First-principles data

the aqueous cleavage of the Sn-O bond of Sn(OH)F2-OSn(OH)3 (a cluster model of SnO2) by F⁻ (3 further explicit waters, etchant at 1 mol/L, a path on which the metal first binds the new group) was studied in r2SCAN-D4/SMD//B3LYP-D4 (remark: this method missed its lab check; the metal has fewer neighbors than in many solids, so may react far more easily than its film; the metal may hold too few waters; ωB97M-V's barriers on metals are below measured ones; forms with a further bridge, which can be much lower, were left out), where its Gibbs energy barrier at 25 °C (largest rise from the reactants or any minimum reached first) equals 71.0 kJ/mol and its log10 of the Eyring rate per bond in s⁻¹ (25 °C, 1 mol/L of etchant) equals 0.3.

An O atom (bonded to 1 In, 1 Ga and 1 Zn; 3.31 Å from the defect) at an O vacancy (charge 0; the missing O was bonded to 3 In; nearest metals In at 1.7 Å, In at 2.0 Å, In at 2.3 Å, Ga at 3.0 Å and Ga at 3.5 Å) in amorphous indium gallium zinc oxide with an atomic ratio of In:Ga:Zn = 3:2:1 was studied in HSE06 on r2SCAN geometries (remark: such values missed their lab check; a learned potential made the glass; the sign means little, as η is near 1), where its quadrupole coupling C_Q of ¹⁷O equals 4.42 MHz.

Within DFT-PBEsol, a lone Hf ad-atom on W(211) (remark: the same calculation in r2SCAN+rVV10 missed its lab check on metal adatoms) is found to have an adsorption energy from the free atom (negative if bound) of -7.719 eV.

Within PBEsol on HSE06 geometries, an N vacancy (charge 0; spin moment 1 μB; 6.0 Å into the GaN from the interface at the N face (000-1) of GaN; nearest its centre are Ga at 1.8 Å, Ga at 1.9 Å and Ga at 1.9 Å) in a stack of Si3N4/GaN structure with polar interfaces (remark: atoms' shifts narrowly missed their lab check; one small model of the interface) is found to have an initial-state Ga 2p binding-energy shift caused by the defect (one atom 1.8 Å from the defect's centre) of 0.40 eV, an initial-state Ga 2p binding-energy shift caused by the defect (mean over 2 atoms 1.9 Å from the defect's centre, the lower in value of 2 sorts there) of 0.31 eV, an initial-state Ga 2p binding-energy shift caused by the defect (one atom 1.9 Å from the defect's centre, the higher in value of 2 sorts there) of 0.38 eV, an initial-state N 1s binding-energy shift caused by the defect (one atom 3.0 Å from the defect's centre) of 0.19 eV, an initial-state N 1s binding-energy shift caused by the defect (mean over 4 atoms 3.1 Å from the defect's centre) of 0.12 eV and an initial-state Ga 2p binding-energy shift caused by the defect (one atom 3.2 Å from the defect's centre) of 0.01 eV.

Within DFT-PBEsol, antisite disorder in Zr2Si (space group I4/mcm) (long-range order parameter 0.74, where 1 is ordered and 0 random) is found to have a density of states at the Fermi level of 0.67 states/(eV atom) and an energy above the perfect crystal of 0.236 eV/atom.

Within r2SCAN+rVV10//rev-vdW-DF2, SiH2I* on Si-terminated IrSi(011) (b < a < c) at a preadsorbed Ir coverage of 19.1 nm⁻² (1.57 nm² cell) (remark: the same calculation in rev-vdW-DF2 missed its lab check on clean surfaces; the surface itself rearranges; an adsorbed state may be short-lived) is found to have a formation energy (against SiH4(g), HI(g) and H2(g)) of -3.14 eV.

an unsupported 6-cation-layer Hf0.5Zr0.5O2 (100) slab cleaved from the antipolar Pbca phase (indexed on a 10.0 × 5.2 × 5.1 Å cell, Hf and Zr in alternate planes, with 1 H2O taken up on each face per 27 Å² cell) was studied in r2SCAN on r2SCAN+rVV10 geometries (remark: the same calculation in r2SCAN+rVV10 missed its lab check; the bare film is only metastable), where its energy change from the bare film (per H2O taken up, negative if favorable) equals -1.889 eV.

A surface Ga atom (bonded to 5 O, and to O of the adsorbate; 1.6 Å below the adsorbate-free surface's top heavy atom) beside intact adsorbed acetic acid on bare β-Ga2O3(010) (coverage 0.73 per nm²) was studied in PBEsol ΔSCF on r2SCAN+rVV10 geometries (remark: its lab check passed, but had no case like this; the surface is metastable, as it has a lower form; at best metastable, as a reacted form is lower; a bond of the surface opens), where its core-level Ga 2p3/2 binding-energy shift (relative to the substrate's own line) equals 0.03 eV.